Zr3Ir2CuZnAl2 (Amm2, orthorhombic); r2SCAN; interband contribution to ε2 at 0.5 eV 46; interband contribution to ε2 at 0.75 eV 26; interband contribution to ε2 at 1 eV 35; interband contribution to ε2 at 1.25 eV 40; interband contribution to ε2 at 1.5 eV 37; interband contribution to ε2 at 2 eV 24
Sr2RhPtGa4 (Amm2, orthorhombic); r2SCAN; interband contribution to ε2 at 3 eV 7.9; interband contribution to ε2 at 5 eV 5.2
LaAgGa2Al4 (P4/mmm, tetragonal); r2SCAN; interband contribution to ε2 at 3 eV 26; interband contribution to ε2 at 5 eV 6.9
Sc5Mg2Rh2Pd (P4/mbm, tetragonal); r2SCAN; interband contribution to ε2 at 3 eV 10; interband contribution to ε2 at 5 eV 9.3
Y4ZnIn3 (P4/mmm, tetragonal); r2SCAN; interband contribution to ε2 at 3 eV 13; interband contribution to ε2 at 5 eV 5.5
Sc2Zn2In (P4/mbm); r2SCAN; interband contribution to ε2 at 3 eV 11; interband contribution to ε2 at 5 eV 9.2
LaNi6Zn6 (Immm, orthorhombic); r2SCAN; interband contribution to ε2 at 3 eV 12; interband contribution to ε2 at 5 eV 6.5
Co3Cu2Ga8 (Cmmm, orthorhombic); r2SCAN; interband contribution to ε2 at 3 eV 18; interband contribution to ε2 at 5 eV 9.2
Mg8Ir2In (Cm); r2SCAN; interband contribution to ε2 at 0.5 eV 108; interband contribution to ε2 at 0.75 eV 62; interband contribution to ε2 at 1 eV 42; interband contribution to ε2 at 1.25 eV 30; interband contribution to ε2 at 1.5 eV 23; interband contribution to ε2 at 2 eV 18
NbFe9Al2 (P4/mmm, tetragonal); r2SCAN; interband contribution to ε2 at 0.5 eV 64; interband contribution to ε2 at 0.75 eV 59; interband contribution to ε2 at 1 eV 49; interband contribution to ε2 at 1.25 eV 46; interband contribution to ε2 at 1.5 eV 41; interband contribution to ε2 at 2 eV 32
SrAg3Al2 (Cmcm, orthorhombic); r2SCAN; interband contribution to ε2 at 0.5 eV 59; interband contribution to ε2 at 0.75 eV 39; interband contribution to ε2 at 1 eV 27; interband contribution to ε2 at 1.25 eV 28; interband contribution to ε2 at 1.5 eV 24; interband contribution to ε2 at 2 eV 18
Cu3HfS4 (Amm2, orthorhombic); r2SCAN; interband contribution to ε2 at 0.5 eV 18; interband contribution to ε2 at 0.75 eV 4.5; interband contribution to ε2 at 1 eV 3.4; interband contribution to ε2 at 1.25 eV 2.3; interband contribution to ε2 at 1.5 eV 2.1; interband contribution to ε2 at 2 eV 3.0
La2PdGa7 (P4mm, tetragonal); r2SCAN; interband contribution to ε2 at 0.5 eV 131; interband contribution to ε2 at 0.75 eV 67; interband contribution to ε2 at 1 eV 42; interband contribution to ε2 at 1.25 eV 34; interband contribution to ε2 at 1.5 eV 32; interband contribution to ε2 at 2 eV 27
ScIrGe (P4/nmm, tetragonal); r2SCAN; interband contribution to ε2 at 3 eV 15; interband contribution to ε2 at 5 eV 9.9
Y5Ge3O (P63/mcm); r2SCAN; interband contribution to ε2 at 3 eV 13; interband contribution to ε2 at 5 eV 9.2
CaYAg10 (Pmmm, orthorhombic); r2SCAN; interband contribution to ε2 at 3 eV 3.3; interband contribution to ε2 at 5 eV 4.4